DFT results

Formula, Symmetry, Functional, Softest optical mode frequency at q = 0 (negative if unstable) [cm^-1]
NiPdW, No. 63, PET-OMat-S (machine-learned potential), 71.18